DFT results

According to r²SCAN-L, VFeCoZn in No. 216 has a density of states within about 0.2 eV of the Fermi energy of 0.292 states/eV per atom and an average Fermi velocity of 1.708 10⁵ m/s. At the TM level, Rh₂CuAl in No. 123 shows a density of states within about 0.2 eV of the Fermi energy of 0.991 states/eV per atom and an average Fermi velocity of 2.748 10⁵ m/s. At the GGA-PBEsol level, ordered ZnS₀.₂₅Se₀.₅Te₀.₂₅ in No. 8 shows a theoretical band gap E_g of 1.00 eV. At the LAK level, Hf₂ZrSSe₅ in No. 8 (remark: doubtful: it includes the strain energy of another functional's geometry) shows a heat of formation of -1.53 eV per atom. According to DFT-LDA, SnHfSi2O8 in P2/m (on the lattice of SnGeSi2O8) has a theoretical smallest direct gap of 1.893 eV. According to HSE, In₃Sn in No. 139 (remark: doubtful: it relaxed to a cell whose proportions differ from the given one's by over 8%) has a theoretical band gap E_g of 0.00 eV. According to GGA-PBEsol, AgCuAl₂O₄ in No. 187 (under biaxial strain of +1% in the (0001) plane) has an E_strain of 1.820 meV per atom and a half-trace of the in-plane stress tensor (compression negative) of 3.431 GPa. According to QSGW+BSE, elpasolite K₂LiAlH₆ has a binding energy E_bind of the lowest momentum-direct exciton of 0.648 eV and a refractive index n at 589 nm with electron-hole interaction of 1.816. When In0.125Ga0.875Sb (alloy, F-43m) is measured, the thermal conductivity is 0.08 W/(cm K), or 8 W/(m K) (polycrystal, 300 K). According to GGA-PBEsol, ordered In₀.₁₂₅Ga₀.₈₇₅Sb in No. 160 has a frequency of the lowest Γ-point optical mode (negative values denote imaginary frequencies) of 22.03 1/cm, a κ_l,avg (300 K) of 13.31 W/(m K), a lattice thermal conductivity perpendicular to the c axis at 300 K of 14.63 W/(m K), a c-axis phonon thermal conductivity κ_ph at T = 300 K of 10.66 W/(m K) and a directionally averaged lattice thermal conductivity at 300 K without isotope scattering of 13.52 W/(m K). At the MGGAC level, ordered TiPtGe₀.₅Si₀.₅ in No. 160 (under biaxial strain of -3% in the (0001) plane) shows a theoretical band gap E_g of 0.98 eV. At the HSE12s level, ScHfN in No. 187 shows a theoretical band gap E_g of 0.00 eV. At the PBEsol+SOC level, CaPdH₆ in No. 166 (remark: without LO-TO splitting) shows a highest phonon wavenumber at q = 0 (without LO–TO splitting) of 1975 1/cm.